formula & symmetry & system & theory & electron barrier height Φe of the Schottky contact to GaN(10−10), calculated with r2SCAN+rVV10 and HSE06 band-edge positions [eV] & p-type Schottky barrier height on GaN(10−10) (r2SCAN+rVV10 with HSE06 band edges) [eV] \\
\hline
ordered Hf0.4Zr0.4Ti0.2 & Cmcm, no. 63 & partner: GaN(10-10), face: (0 1 0) & r²SCAN+rVV10 with HSE06's edges & 1.46 & 1.78 \\
Zr2ZnIn3 & Cmmm, no. 65 & partner: GaN(10-10), face: (1 3 1) & r²SCAN+rVV10 with HSE06's edges & 1.23 & 2.02 \\
Y5ZrN6 & C2/m, no. 12 & - & r²SCAN+rVV10 with HSE06's edges & 0.80 & 2.44 \\